Simulation summary

[DFT (PBEsol)] AlN(101̄0) with 1 ML OH atop surface Al and 1 ML H atop surface N (one per site), band of the symmetric C-H stretch of CH3 bonded to N (5 modes per cell) at the reacting site after the step O-H* + Hf(NMe2)4 → O-Hf(NMe2)3* + HNMe2, 0.9 nm² per periodic cell (remark: not checked against measurements; the product may have lower forms; rough, from few k-points): total in-plane IR intensity per cell (both components added) = 1100 km/mol
[r2SCAN+rVV10] nonpolar Pbcn phase of HfO₂ with 6.25% cation-site Y and 3.12% anion-site H substitution, relaxed lattice parameters and positions (zero stress), one Hf₃₀Y₂O₆₂H₂ SQS, no configurational averaging: average effective coordination number of H = 2.9, mean bond length of hydrogen atoms = 2.124 Å
[HSE06 hybrid DFT] regular Si-O bond near the Si₄O₅N₂/Si(001) interface, 1.4 Å into the amorphous Si4O5N2 from interface 1, total charge 0, reaction: among the atoms of Si-O + HF, a step that breaks F-H and forms Si-F and O-H (remark: one path at one site in one model; not checked against measurements): ΔE_IS vs. neutral site + HF(g) = -0.28 eV, E_FS − E(site⁰) − E(HF, gas) = 0.30 eV
[r2SCAN+rVV10] clean Al(111), band of the C-C stretch of CH bonded to two C and Ru (mixed with the bend of CH bonded to two C and Ru; the higher in wavenumber of 2 such; 2 modes per cell) at the reacting site after the step RuCp2 → Ru(C5H5)* + C5H5*, 1.1 nm² per periodic cell (remark: such values missed their lab check in r2SCAN+rVV10; the product may have lower forms): harmonic freq. (intensity-weighted avg.) = 1366 cm-1, ω_harm (D in place of H) = 1333 cm-1
[HSE06 hybrid DFT] rutile tin(IV) oxide, vacancy-zirconium pair (VSn–ZrSn), lowest-energy state along the hop path (remark: not checked against measurements): lowest eigenvalue of the elastic dipole tensor in charge state -4, with the Fermi level at the VBM (positive for lattice expansion) = 15.8 eV, middle eigenvalue of the elastic dipole tensor, charge state -4, E_F at the valence band maximum (positive for lattice expansion) = 20.2 eV, P_max(q = -4, E_F = E_VBM), largest eigenvalue of the elastic dipole tensor (positive = expansion) = 21.2 eV
[HSE06 + one-dimensional multiphonon theory] 4H-carborundum, hydrogen-carbon pair (Hᵢ–Cᵢ), total magnetic moment 0 μB for q = +1 and 1 μB for q = 0 (remark: depends on where the coupling is taken; such values missed their lab check badly, and real capture can be far faster): direct multiphonon hole capture cross-section at 300 K, charge state 0 = 3.4e-19 cm², direct multiphonon hole capture cross-section at 150 K, charge state 0 = 3.9e-19 cm², direct multiphonon hole capture cross-section at 450 K, charge state 0 = 4.4e-19 cm², hole capture coefficient C_p at 300 K by direct multiphonon capture, initial charge state 0 = 3.1e-12 cm³/s, apparent activation energy E_σ for hole capture at charge 0, from the cross-section near 300 K = 0.01 eV
[r2SCAN+rVV10] β-Si₃N₄(0001) with NH₂ at 6.0 × 10¹⁴ cm⁻² and NH at 6.0 × 10¹⁴ cm⁻², reaction Ta-N-H* + TiCl4 → Ta-N-TiCl3* + HCl (next cycle's ligand exchange; following N-H* + TaCl5 → N-TaCl4* + HCl and then N-TaCl4* + NH3 → N-TaCl3(NH2)* + HCl and then N-TaCl3(NH2)* + NH3 → N-TaCl2(NH2)2* + HCl and then N-TaCl2(NH2)2* + NH3 → N-TaCl(NH2)3* + HCl and then N-TaCl(NH2)3* + NH3 → N-Ta(NH2)4* + HCl; the grafted Ta is bonded to one NH of the surface), A_cell = 1.50 nm² (remark: the saddle covers only a later part of the step): transition-state shift in the cell's outward dipole with respect to the surface before the reaction step = -0.62 e Å
[RPBE on r2SCAN geometries] rhodium monosilicide (RhSi) (space group Pnma), tin substitutional on silicon (SnSi) (remark: not checked against measurements): solution energy of Sn relative to bulk Sn and bulk Si = 1.41 eV
[r2SCAN-D4/SMD//B3LYP-D4] Si-C oxidation in SiF₃-CH₂SiH₃ (SiC or SiCO cluster model) by H₂O₂ with F⁻, aqueous, nonconcerted oxidation, 3 additional explicit H₂O, 1 M preformed etchant complex (remark: this method missed its lab check; no saddle was found, so a constrained structure stands in for it; in ωB97M-V/SMD it lies below a neighboring minimum, so is no barrier from that side): Gibbs energy of activation Δ‡G for TS1 measured from the isolated reactants (formation of the Si-F bond, 25 °C) = 20.6 kJ/mol
[r2SCAN meta-GGA] Mo (space group Im-3m), Ru-N pair (Ru on Mo's site and interstitial N), 108-site supercell, 1.93 Å apart, sharing no host neighbours, N beside 5 Mo (remark: not checked against measurements; the interaction reaches far, so further shells and periodic images may matter): binding energy (positive for attraction) = 0.241 eV
[LAK on r2SCAN geometries] InGaZnO₄ quenched into the amorphous state at 3 K ps⁻¹, Zn atom (bonded to 4 O; 3.89 Å from the defect) at an O vacancy holding one H (charge -1; as H on metal; the missing O was bonded to 2 In and 2 Zn; nearest metals In at 1.7 Å, Zn at 1.9 Å, In at 2.1 Å, Zn at 2.4 Å and Ga at 3.4 Å) (remark: such values missed their lab check; a learned potential made the glass; it may ionize in a larger cell; metals trap two of the electrons, and in HSE06 such forms are almost never as stable as charge +1): ⁶⁷Zn quadrupolar coupling constant C_Q = 12.8 MHz
[DD-PBE0 on HSE06 geometries] monoclinic HfO2 (space group P21/c), Ba on Hf's site, charge -1, spin 1/2, about C1 symmetry, nucleus: Ba with 8 O at 2.38 to 3.27 Å, part of the defect, 4.43 Å from the atom with the most spin (remark: this charge is never the stable one): ¹³⁷Ba nuclear quadrupole coupling constant = -118 MHz, spin-up minus spin-down electron count in the atom's Voronoi cell = 0.023 electrons